First-principles data

With PET-MAD-S 1.6 (machine-learned potential), we obtain for ordered Hf<sub>0.5</sub>Ti<sub>0.5</sub>Nb<sub>4</sub> (space group Cmmm, No. 65) a K<sub>0</sub> of 112 GPa.
Calculations on Sn<sub>2</sub>Zr<sub>6</sub>O (space group Fm-3m, No. 225) (on the lattice of Ti6Sn2O) with r2SCAN meta-GGA yield a calculated E<sub>g</sub> of 0.00 eV.
With r2SCAN meta-GGA, we obtain for Au<sub>3</sub>CaSi (space group I4mm, No. 107) a mean atomic volume of 20.2 Å^3/atom.
Calculations on GaPt<sub>2</sub>Mg (space group P4/mmm, No. 123) with PET-MAD-S 1.6 (machine-learned potential) (remark: without LO-TO splitting) yield a maximum zone-center phonon frequency (no LO-TO splitting) of 301 cm⁻¹.